* dissociation of adsorbed RuOF into adsorbed RuF and O on O-precovered Ru(0001) (3.9 O atoms per nm²), supercell area of 1.02 nm²: rev-vdW-DF2 (remark: this method puts whole depositions too far uphill) reaction energy (each species adsorbed separately) -0.23 eV
* step in which adsorbed NH$_3$ and adsorbed O react to give adsorbed NH$_2$ and adsorbed OH on Rh(111): RPBE//rev-vdW-DF2 (remark: not checked against measurements) reaction energy (each species adsorbed separately) 0.59 eV
* elementary step CCHCHC(C)O* + * → CCHCHCO* + C* on Ir(211): optB88-vdW//rev-vdW-DF2 (remark: not checked against measurements) reaction energy (each species adsorbed separately) -0.29 eV
* amorphous Al$_2$O$_3$ surface with an OH density of 7.2 nm⁻², reaction benzaldehyde → benzaldehyde* (bound by its C and its O), surface cell area 1.11 nm²: ωB97M-V//r2SCAN+rVV10 (remark: not checked against measurements; one patch of a glass that a learned potential made; the product is barely a minimum; the slab has a lower form) reaction energy (from the separated reactants to the adsorbed products) -0.30 eV
* SiHF* → SiF* + H* on Mo(111): rev-vdW-DF2 (remark: not checked against measurements) reaction energy (each species adsorbed separately) -0.28 eV
* the reaction Co(tmeda)(C2H5)Cl* → Co(tmeda)(C2H4)Cl* + H* on Al/Co-terminated CoAl(110), tmeda: tetramethylethylenediamine: r2SCAN+rVV10//rev-vdW-DF2 (remark: this method puts whole depositions too far uphill; the energy of spin polarization is rev-vdW-DF2's; the program warned about an electronic state; a pose with a barely broken bond is lower; the slab's lower magnetic state isn't used) reaction energy (each species adsorbed separately) -1.06 eV
* dissociation step SiH$_3$OCH(CH$_3$)$_2$(a) → CH$_3$CH(CH$_3$)O(a) + SiH$_3$(a) on the Si-terminated C49-TiSi$_2$(021) slab (bulk cell with a < c < b): RPBE//rev-vdW-DF2 (remark: not checked against measurements) reaction energy (each species adsorbed separately) -1.01 eV
* reaction Ti(cyclo[CCHCHCHCH])(N(CH3)2)3* → Ti(N(CH3)2)3* + cyclo[CCHCHCHCH]* on Si-terminated TiSi(210) (axes b < c < a): RPBE//rev-vdW-DF2 (remark: this method puts whole depositions too far uphill) reaction energy (each species adsorbed separately) -0.48 eV
* reaction Cu(cyclo[CCHCHCHCH])(P(CH3)3)* → Cu(P(CH3)3)* + cyclo[CCHCHCHCH]* on Cu(111): optB88-vdW//rev-vdW-DF2 (remark: this method puts whole depositions too far uphill) reaction energy (each species adsorbed separately) 0.83 eV
* reaction CH3CH(CH3)NCH(O)CHNCH(CH3)CH3* → iPr-dad* + O* on Ni(111), iPr-dad: 1,4-diisopropyl-1,4-diazabutadiene: r2SCAN+rVV10//rev-vdW-DF2 (remark: not checked against measurements) reaction energy (each species adsorbed separately) -1.01 eV
* a-Si:H with 10 at.% H (H$_{12}$Si$_{108}$ model), reaction Si-Si + NH3 → Si-NH2 + H-Si of one molecule with one Si-Si bond, at one 2.48 Å bond picked for a low transition state, with the attacked Si bonded to 1 H and 3 Si, and the leaving Si to 4 Si at angles of 101°, 118° and 126° to the bond: rev-vdW-DF2 on r2SCAN+rVV10 geometries (remark: the same calculation in r2SCAN+rVV10 missed its lab check on reaction energies; a learned potential made the glass; some cells of the glass have a lower form) reaction energy (from the free gas and the empty glass, negative if favourable) -0.41 eV
* amorphous HfO$_2$ surface with an OH density of 6.7 nm⁻², reaction Hf(NEtMe)4 → HfC12H32N4(H)* (in which the surface's O-H bond parts, with what it took from the surface in brackets; Hf(NEtMe)4 = tetrakis(ethylmethylamido)hafnium) at a full inhibitor layer of trimethoxy(propyl)silane (bound by Si(nPr)(OMe)3 + H* → SiC5H13O2* + CH4O; 2.5 per nm²), surface cell area 1.19 nm²: r2SCAN+rVV10 (remark: not checked against measurements; one patch of a glass that a learned potential made; other bonds change too) reaction energy (from the separated reactants to the adsorbed products) 0.22 eV
* Ni(CH$_2$CHCH$_2$)* dissociation to Ni* + CH$_2$CHCH$_2$* over Al/Ni-terminated NiAl(110): r2SCAN+rVV10//rev-vdW-DF2 (remark: this method puts whole depositions too far uphill) reaction energy (each species adsorbed separately) 0.97 eV
* CH$_3$NHCH$_2$CH$_2$N(CH$_3$)CH$_3$(ads) → CH$_3$N(CH$_3$)CH$_2$CH$_2$NCH$_3$(ads) + H(ads) on NiSi(111) with mixed Ni/Si termination: r2SCAN+rVV10//rev-vdW-DF2 (remark: not checked against measurements) reaction energy (each species adsorbed separately) -0.72 eV
* clean InP(110) surface, reaction Be (adatom) + In (top layer) → Be (top layer) + In (adatom) (an adatom's exchange into the top layer), 1.47 nm² supercell: rev-vdW-DF2//r2SCAN+rVV10 (remark: not checked against measurements) reaction energy -1.43 eV
* amorphous SiO_x (x = 1.75) in a supercell of composition Si$_{40}$O$_{70}$, reaction Si-O + HF → Si-F + H-O of one molecule with one Si-O bond, for a representative 1.63 Å Si–O bond, attacked Si coordinated by 3 O and 1 Si, leaving O by 2 Si, Si–O–Si angle 147°: r2SCAN+rVV10 (remark: this method missed its lab check on reaction energies; the glass is a bond-switching model; the attacked bond doesn't fully break) reaction energy (from the free gas and the empty glass, negative if favourable) 0.55 eV
* H atom transfer from adsorbed SiH$_2$Cl$_2$ to the Si-terminated Mo$_3$Si(110) surface, leaving SiHCl$_2$*: RPBE//rev-vdW-DF2 (remark: not checked against measurements) reaction energy (each species adsorbed separately) 0.24 eV
* surface reaction Nb(CH$_3$)$_3$Cl$_2$_ads → Nb(CH$_3$)$_2$Cl$_2$_ads + CH$_3$_ads on NbSi$_2$(10-12), Si termination: RPBE//rev-vdW-DF2 (remark: this method puts whole depositions too far uphill; the surface itself rearranges) reaction energy (each species adsorbed separately) -1.63 eV
* elementary step SiI$_3$N(CH$_3$)$_2$* → SiI$_2$N(CH$_3$)$_2$* + I* on Si-terminated MoSi$_2$(10-11) (hexagonal phase): RPBE//rev-vdW-DF2 (remark: not checked against measurements; the surface itself rearranges) reaction energy (each species adsorbed separately) -0.75 eV
* formation of Mo(HBr)N* from Mo(NH)Br* on the Mo/N-terminated (001) surface of β-Mo$_2$N: rev-vdW-DF2 (remark: this method puts whole depositions too far uphill) reaction energy (each species adsorbed separately) 2.38 eV
* Co(0001) (clean surface), reaction Ru(tmm)(CO)3 → Ru(tmm)(CO)2* + CO* (Ru(tmm)(CO)3 = tricarbonyl(trimethylenemethane)ruthenium) at a full inhibitor layer of aniline (bound by aniline → C6H6N* + ½ H2; 2.0 per nm²), less one molecule per cell,, surface cell area 1.47 nm²: r2SCAN+rVV10 (remark: not checked against measurements) reaction energy (from the separated reactants to the adsorbed products) -3.56 eV
* reaction Ir(EtCp)* + H* → Ir* + EtCpH* on Al/Ir-terminated IrAl(110), EtCpH: 1-ethylcyclopentadiene: RPBE//rev-vdW-DF2 (remark: this method puts whole depositions too far uphill) reaction energy (each species adsorbed separately) 1.37 eV
* surface reaction SiH$_3$OC(CH$_3$)(CHC(CH$_3$)(O))(ads) → acac(ads) + SiH$_3$(ads) on CoSi$_2$(111) with Si termination, acac: acetylacetonate: RPBE//rev-vdW-DF2 (remark: not checked against measurements; a lower, chelated state may have been missed) reaction energy (each species adsorbed separately) -0.85 eV
* the reaction PtF6* + Si* → PtF5* + SiF* on Si-terminated PtSi(011) (axes b < a < c): r2SCAN+rVV10//rev-vdW-DF2 (remark: this method puts whole depositions too far uphill) reaction energy (each species adsorbed separately) -2.13 eV
* surface reaction CCCH$_2$CHO_ads → CH$_2$CHO_ads + C2_ads over W(110): r2SCAN+rVV10//rev-vdW-DF2 (remark: not checked against measurements) reaction energy (each species adsorbed separately) -0.55 eV
* Si$_{0.5}$Ge$_{0.5}$(100) 2×1 with a single H bonded to each dimer atom, etch step (*Ge)2(*GeH)SiH + H2O2(g) → (*Ge)2SiH(OH) + *GeH(OH) (H2O2 breaking the Si-Ge dimer bond), Si site, starting bonds (Å): H 1.49, Ge 2.38, Ge 2.39, Ge 2.44, cell 1.22 nm²: ωB97M-V//r2SCAN+rVV10 (remark: not checked against measurements; one random arrangement of the alloy) reaction energy (from the separated reactants to the product) -4.69 eV
* borosilicate glass with four B to 15 Si (modelled as Si30B8O72), reaction Si-O + H2O → Si-OH + H-O of one molecule with one Si-O bond, at one 1.63 Å bond picked as typical, with the attacked Si bonded to 4 O, and the leaving O to 2 Si at an angle of 124° to the bond: r2SCAN+rVV10 (remark: this method missed its lab check on reaction energies; the glass is a bond-switching model) reaction energy (from the free gas and the empty glass, negative if favourable) 0.25 eV
* the reaction CH3N(CH3)CH2CH(CH2)O* → CH3N(CH3)CH2CHCH2* + O* on Al-terminated θ-CuAl2(001): r2SCAN+rVV10//rev-vdW-DF2 (remark: not checked against measurements; the surface itself rearranges) reaction energy (each species adsorbed separately) -1.03 eV
* (2×1)-reconstructed Si(100) carrying one H on every dimer atom, etch step (*O)(*Si)(*SiH)SiH + H2O2(g) → (*O)(*Si)SiH(OH) + *SiH(OH) (H2O2 breaking the Si-Si dimer bond; O inserted in one of its back bonds), 1.18 nm² supercell: ωB97M-V//r2SCAN+rVV10 (remark: not checked against measurements) reaction energy (from the separated reactants to the product) -5.84 eV
* reaction Al(CH3)2(Cp)* → Al(CH3)2* + (Cp)* on Al/Sc-terminated Al3Sc(111): optB88-vdW//rev-vdW-DF2 (remark: this method puts whole depositions too far uphill) reaction energy (each species adsorbed separately) -0.97 eV
* amorphous SiO$_2$ surface with an OH density of 4.1 nm⁻², reaction WF6 → WF5* + F* at a full inhibitor layer of (dimethylamino)trimethylsilane (bound by SiMe3(NMe2) + H* → SiC3H9* + C2H7N; 2.8 per nm²), less one molecule per cell,, surface cell area 1.45 nm²: ωB97M-V//r2SCAN+rVV10 (remark: not checked against measurements; one patch of a glass that a learned potential made; the slab has a lower form) reaction energy (from the separated reactants to the adsorbed products) -0.64 eV
* reaction Ru(acac)(CO)2* → Ru(acac)(CO)* + CO* on Al-terminated RuAl(100), acac: acetylacetonate: r2SCAN+rVV10//rev-vdW-DF2 (remark: this method puts whole depositions too far uphill) reaction energy (each species adsorbed separately) 0.92 eV